Simulation summary

When a Te substitutional on As (site 2 of 5) in In2Ga2BAs5 (Cm, #8) (1/15 substitution) is calculated with HSE06 hybrid DFT, the substitutional energy is 1.09 eV.